First-principles data

Q: What does scalar-relativistic MP2 give for a free pair of neutral aluminum atoms (most stable electronic state found within the spin-unrestricted approach) (remark: unlike r2SCAN's)?
A: The 2M_S at R = 0.15 Å is 0.00.

Task: estimate the LAK on r²SCAN geometries result for an O atom (bonded to 2 Ga and 1 Zn at 1.81 to 1.95 Å) in a-InGaZnO₄ at a low density of 5.24 g/cm³ (pristine, quenched model 8) (remark: such values missed their lab check; a learned potential made the glass).
Answer: C_Q(¹⁷O) 3.66 MHz

Task: estimate the DFT-PBEsol result for in-plane Ti diffusion in the Σ5 (310)/[001] symmetric tilt GB of BCC Mo (remark: the same calculation in r2SCAN missed its lab check).
Answer: total activation energy for diffusion along [001] 2.85 eV, total activation energy for diffusion along [13̄0] 3.25 eV, activation energy in the easiest direction minus the bulk value -1.53 eV and E_a,gb(min) − E_a,bulk + ΔE_seg -1.47 eV

Task: estimate the PBE0-D3(BJ)//ωB97X-D3(BJ) result for the gas-phase dissociation TeEtF → TeF + C2H5 (remark: not checked against measurements).
Answer: BDE at 0 K 2.21 eV

Task: estimate the PBEsol + Boltzmann transport with a constant relaxation time result for In₄Sr (I4/mmm, No. 139) (at the r2SCAN equilibrium geometry) (remark: the same calculation in r2SCAN missed its lab check on Hall coefficients for a constant mean free path; so anisotropic that a polycrystal's value can lie far from the mean).
Answer: low-field ordinary Hall constant at 295 K for a field applied along the a direction (positive if hole-like) -1.46 ×10⁻¹⁰ m³/C, ordinary Hall resistivity per unit field ρ_H/B at 295 K for weak B along c (negative for electron-like conduction) 8.06 ×10⁻¹⁰ m³/C and direction-averaged ordinary low-field Hall coefficient R_H at 295 K (negative for electrons) 1.72 ×10⁻¹⁰ m³/C

Task: estimate the r²SCAN+rVV10 with HSE06 band edges result for interstitial Ru in 2H-MoS2 (P63/mmc) (with the pure elements as reservoirs) (remark: a lower state may be missing; not checked against measurements).
Answer: E_form (E_F at midgap) 2.74 eV and energetically most favorable charge state, Fermi level halfway between VBM and CBM 0.00 e

Q: What does ωB97M-V/C-PCM//B3LYP-D4 give for aqueous-phase Si–O bond rupture by HF₂⁻ in a strained SiO₂ model (SiF₂-O unit of the SiF₂O(SiH₂O)₂ ring) (3 additional explicit water molecules, 1 M etchant, associative pathway, not the lowest path found) (remark: this method missed its lab check)?
A: The Gibbs free energy barrier at 25 °C (largest rise from the reactants or any preceding minimum) is 29.1 kJ/mol.

Q: What does ωB97M-V//ωB97X-D3(BJ) give for the gas-phase dissociation HfCp2(NH2)2⁻ → HfCp2(NH2) + NH2⁻ (remark: not checked against measurements; more diffuse functions might bind the anion more; the ion is at best metastable)?
A: The ΔE_diss(0 K) is 2.39 eV.

Q: What does PBE0-D3(BJ) on r²SCAN+rVV10 geometries give for the reaction Si-N + HBr → Si-Br + H-N of one molecule with one Si-N bond in hydrogenated amorphous silicon carbonitride (a-SiCN:H, 39 at.% H, Si₃₆N₂₂C₂₈H₅₄ cell) (minimum from a search over such bonds) (remark: barely checked against measurements; the glass is a bond-switching model; probably about 0.2 eV too low, to judge by coupled cluster on molecules)?
A: The energy of the activated complex relative to the free gas and the bare glass is -0.15 eV.

Q: What does transition-state theory on rev-vdW-DF2//r²SCAN+rVV10 give for the ligand transfer Cl* + BBr3 → Br* + BClBr2, which hands Br to a top Hf atom (originally bonded to 4 O and 3 Cl) on m-HfO₂(1̄11) chlorinated to 9.2 Cl per nm² (lateral cell area of 1.31 nm²) (remark: r2SCAN+rVV10 missed its lab check on barriers; a lower path may exist; includes the strain of a crowded layer)?
A: The common logarithm of the reaction frequency per free site in s⁻¹ at 150 °C, gas supplied at 1 Torr is -13.6, the common logarithm of the reaction frequency per free site in s⁻¹ at 250 °C, gas supplied at 1 Torr is -10.9, the common logarithm of the reaction frequency per free site in s⁻¹ at 350 °C, gas supplied at 1 Torr is -9.0, the log10 of the surface reaction rate constant in s⁻¹ at 150 °C, from the adsorbed state is -5.3, the log10 of the surface reaction rate constant in s⁻¹ at 250 °C, from the adsorbed state is -2.0 and the log10 of the surface reaction rate constant in s⁻¹ at 350 °C, from the adsorbed state is 0.2.

Q: What does optB88-vdW//rev-vdW-DF2 give for the reaction RhO(Cp)* → Rh(Cp)* + O* on Rh(111) (remark: this method puts whole depositions too far uphill)?
A: The ΔE_r (each adsorbed species calculated separately) is -0.27 eV.

Q: What does optB88-vdW//rev-vdW-DF2 give for the reaction CH2CCC* → CH2C* + C2* on Co/Si-terminated CoSi(100) (remark: the same calculation in rev-vdW-DF2 missed its lab check)?
A: The barrier height from the adsorbed reactant to the transition state is 1.23 eV.

Task: estimate the hybrid DFT (HSE06) result for N on O's site in amorphous Ga-Zn oxide (Ga:Zn = 2:1) (at an O site originally bonded to Ga at 1.85 Å, Ga at 2.03 Å, Zn at 2.12 Å, Zn at 2.15 Å) (remark: a learned potential made the glass; not checked against measurements, and a related check on crystals missed; a single hole may be bound too weakly; one site in one model; includes a lasting rearrangement of the glass).
Answer: effective electron correlation energy (U) -0.47 eV

Task: estimate the r²SCAN+rVV10 result for the ligand transfer F* + HCl → Cl* + HF, which hands Cl to a top Ga atom (originally bonded to 3 F and 2 O) on fluorinated β-Ga2O3(010), with 11.6 F per nm² (1.37 nm² cell) (remark: the saddle covers only a later part of the step; the saddle may be that of another motion; the surface is metastable, as it has a lower form).
Answer: ZPVE correction to the energy barrier measured from the first point of the pathway 0.02 eV and zero-point correction to the apparent activation barrier, measured from the separated reactants 0.12 eV

Q: What does scalar-relativistic r²SCAN give for an isolated system of one neutral titanium atom and one neutral iodine atom (most stable electronic state found within the spin-unrestricted approach)?
A: The 2M_S at R = 0.9 Å is 1, the 2M_S at R = 1 Å is 3, the 2M_S at R = 1.1 Å is 5, the 2M_S at R = 1.2 Å is 5, the 2M_S at R = 1.3 Å is 5 and the 2M_S at R = 1.4 Å is 3.

Task: estimate the ωB97M(2)//PBE0-D3(BJ) result for the gas-phase reaction Ge(NEt2)4 → Ge(NHEt)(NEt2)3 + C2H4 (remark: not checked against measurements).
Answer: reaction enthalpy at 298 K 73.7 kJ/mol

Q: What does rev-vdW-DF2 on r²SCAN+rVV10 geometries give for lone chromium adatom on suspended monolayer graphene with a subnanometre one-ring pore (six C atoms removed) whose 6 edge atoms are each capped by one fluorine atom (remark: not checked against measurements; a trap on the path costs more to leave)?
A: The penetration barrier through the sheet from the landing site is 0.59 eV.

Task: estimate the DFT-PBEsol result for InAu₅K₃ (Imma, No. 74) (r²SCAN meta-GGA geometry, axes labelled b, c, a from longest to shortest).
Answer: ballistic conductance per unit area across the (111) plane 0.218 ×10¹⁵ S/m²

Task: estimate the rev-vdW-DF2 result for solid Si2H6S (SMILES [SiH3]S[SiH3]) (molecular crystal, space group Pbcn, 8 formula units per primitive cell) (remark: this method missed its lab check on differences between like compounds; melting and decomposition are ignored; this functional's sublimation energies depend on the pseudopotentials).
Answer: log10 VP (Pa, -100 °C) -1.6, log10 VP (Pa, -50 °C) 2.1, log10 VP (Pa, 0 °C) 4.3, log10 VP (Pa, 25 °C) 5.2 and sublimation temperature at 1 Torr vapor pressure 224 K

Q: What does DFT (r2SCAN) give for the 1/2⟨110⟩{001} edge dislocation in AlSb (aluminum antimonide) (F4̄3m, No. 216) (Burgers vector 1/2⟨110⟩, line along ⟨110⟩, glide plane (001), core structure: 5/7 ring, dipole array with cores 22 Å apart) (remark: not checked against measurements; the crystal between the cell's cores is strongly sheared)?
A: The E/L (core + elastic), Al/Sb core average is 0.896 eV/Å, the pre-logarithmic factor of the dislocation elastic energy is 0.443 eV/Å and the dislocation excess volume per unit length (average of Al and Sb cores) is 2.7 Å³/Å.

Q: What does r²SCAN with semicore states give for an In atom (bonded to 6 O at 2.09 to 2.29 Å) in amorphous InGaZnO_x (In/Ga/Zn molar ratio 2/1/1) (pristine, quenched model 3) (remark: such values missed their lab check, which had only other elements; a learned potential made the glass)?
A: The ¹¹⁵In NMR quadrupolar coupling parameter C_Q is -102 MHz.

Task: estimate the optB88-vdW//r²SCAN+rVV10 result for the reaction Ru(chd)(CO)3 → C9H7O3Ru* + H* (by C-H scission; Ru(chd)(CO)3 = tricarbonyl(1,3-cyclohexadiene)ruthenium) on clean (110) surface of tungsten (lateral cell area: 1.13 nm²) (remark: not checked against measurements).
Answer: reaction energy to the adsorbed products, relative to the separated reactants -4.52 eV

Task: estimate the hybrid DFT (HSE06) result for an iron atom occupying a gallium lattice site (Fe_Ga) in GaN (gallium nitride) (remark: less sure for a partly filled d or f shell; a charge may not be stable; the host's gap may be too narrow; this method missed its lab check).
Answer: (+1/0) thermodynamic transition level above the valence band edge 0.02 eV and (+1/0) thermodynamic transition level below the conduction band edge 3.20 eV

Task: estimate the rev-vdW-DF2//r²SCAN+rVV10 result for the reaction Hf(NO3)4 → HfN4O11* + O* (in which further bonds part too) on clean (0001) surface of ruthenium (lateral cell area: 1.01 nm²) (remark: not checked against measurements; other bonds change too).
Answer: reaction energy to the adsorbed products, relative to the separated reactants -6.37 eV

Q: What does optB86b-vdW on r²SCAN geometries give for platinum diffusing by the vacancy mechanism in RuAl (ruthenium aluminide) (Pm3̄m, No. 221) (occupying the Ru lattice site, associated with a missing Ru atom) (remark: the same calculation in r2SCAN missed its lab check)?
A: The Q at fixed vacancy concentration is 2.18 eV.

Task: estimate the PBEsol on rescaled r²SCAN geometries result for the neutral tungsten vacancy (V_W) in WSi₂ (tungsten disilicide) (I4/mmm, No. 139) (referenced to elemental W) (remark: not checked against measurements; vacancy energies converge slowly with the cell's size in this crystal).
Answer: E_form 3.13 eV

Task: estimate the TASK on r²SCAN+rVV10 geometries result for 2H-MoSe2 (P63/mmc) with Cl on 6.25% of the Se sites (2.0×10²¹ cm⁻³) (bulk layered crystal, periodic array of neutral dopants, at the undoped r2SCAN+rVV10 lattice, no spin-orbit coupling) (remark: not checked against measurements; its carriers are neither clearly free nor bound; the conduction band edge is ill-defined).
Answer: shift of the lowest majority-spin component of the split CBM relative to the undoped CBM -0.619 eV, spectral weight of the lowest level arising from conduction-band-edge splitting in the majority-spin channel 13 %, ΔE on doping (2nd-lowest sublevel of the split CB edge, majority spin) -0.163 eV, spectral weight of the second-lowest level into which the conduction band edge splits (majority spin) 53 %, shift on doping of the third-lowest level into which the conduction band edge splits (majority spin) 0.066 eV and spectral weight of the third-lowest level into which the conduction band edge splits (majority spin) 13 %

Q: What does optB88-vdW//rev-vdW-DF2 give for surface decomposition of CHCCHC* to CHCCC* + H* on the Al termination of θ-CuAl₂(001) (remark: the same calculation in rev-vdW-DF2 missed its lab check; the surface itself rearranges)?
A: The barrier height from the adsorbed reactant to the transition state is 1.18 eV.

Task: estimate the r²SCAN+rVV10 result for the reaction Si-C + NH3 → Si-NH2 + H-C of one molecule with one Si-C bond in SiOCN glass (H atomic fraction 11%, model stoichiometry Si₄₀O₄₀N₁₈C₁₀H₁₄) (one typical site, d(Si–C) = 1.88 Å, ∠Si–C–X = 106°, 106° and 129° to this bond, attacked Si coordination 2 O + 1 N + 1 C, leaving C coordination 2 H + 2 Si) (remark: barely checked against measurements; the glass is a bond-switching model; probably about 0.2 eV too low, to judge by coupled cluster on molecules).
Answer: energy of the activated complex relative to the free gas and the bare glass 2.11 eV and reaction barrier measured from the molecule's most stable state beside the bond 2.16 eV

Q: What does ωB97M-V//ωB97X-D3(BJ) give for the gas-phase dissociative ionization e⁻ + CH3CCl3 → CH3CCl2⁺ + Cl + 2 e⁻ (parent molecule: 1,1,1-trichloroethane)?
A: The thermodynamic threshold energy at 0 K is 10.72 eV.

Q: What does r²SCAN on r²SCAN+rVV10 geometries give for the adsorbed product of the step O-TiCl3* + H2O → O-TiCl2(OH)* + HCl (earlier: TiCl4 binds at O-H and loses Cl as HCl) on hydroxylated anatase TiO₂(001) surface (4.7 terminal OH/nm²) (at a coverage of 0.78/nm²) (remark: the real surface's full reconstruction is left out; the product may have lower forms)?
A: The ΔE_vac (adsorbate-covered minus adsorbate-free surface) is -0.04 eV.

Task: estimate the hybrid DFT (HSE06) result for a copper–hydrogen defect pair (Cu_Zn–Hᵢ) in ZnO (zinc oxide) (charge +1, spin 1/2, about Cs symmetry, nucleus: O with 1 Cu at 1.90 Å and 3 Zn at 2.02 Å, 1.9 Å from the atom with the most spin).
Answer: smallest-magnitude principal value of the ¹⁷O hyperfine tensor -23.3 MHz, ¹⁷O principal hyperfine coupling constant (middle by magnitude) -23.6 MHz, ¹⁷O HFC principal value A_ii (greatest in magnitude) -84.2 MHz and core correction A_1c to the ¹⁷O Fermi-contact hyperfine coupling 16.5 MHz